First-principles data

Ta$_{2}$WO$_{7}$ [C2/m, No. 12]
functional: r²SCAN+rVV10
remark: the magnetic order is undecided
net magnetization: 0.06 μB per atom

Ag$_{2}$Zn$_{2}$O$_{5}$ [C2, No. 5]
functional: DFT (r2SCAN)
net magnetization: 0.00 μB per atom

NiWS$_{4}$ [Ibam, No. 72]
functional: r²SCAN+rVV10
net magnetization: 0.00 μB per atom

NaFeSe$_{2}$ [P1, No. 1]
functional: r²SCAN+rVV10
net magnetization: 0.00 μB per atom

La$_{3}$MnBi$_{5}$ [P6$_{3}$/mcm, No. 193]
functional: DFT (r2SCAN)
net magnetization: 0.42 μB per atom

PaNiAg$_{4}$ [Cmcm, No. 63]
functional: DFT (r2SCAN)
remark: the magnetic order is undecided
net magnetization: 0.01 μB per atom

Zn$_{2}$TiTe$_{4}$ [Pm, No. 6]
functional: r²SCAN+rVV10
net magnetization: 0.00 μB per atom

Ca$_{3}$Sb [Cmcm, No. 63]
functional: DFT (r2SCAN)
remark: the magnetic order is undecided
net magnetization: 0.01 μB per atom

CuNi$_{9}$O$_{10}$ [P-1, No. 2]
functional: r²SCAN+U+rVV10
net magnetization: 0.05 μB per atom

CdZn$_{2}$Te$_{3}$ [Cmc2$_{1}$, No. 36]
functional: hybrid DFT (HSE06)
net magnetization: 0.00 μB per atom

Bi$_{4}$O$_{5}$S [Pbcn, No. 60]
functional: DFT (r2SCAN)
net magnetization: 0.00 μB per atom

Zr2SiN4 [Cmce]
functional: DFT (r2SCAN)
net magnetization: 0.00 μB per atom